Calculated properties

compound, method, remark, reaction energy (each species adsorbed separately) [eV]
surface reaction CH3C_ads → CH3_ads + C_ads over Ir(100), RPBE//rev-vdW-DF2, not checked against measurements, 0.52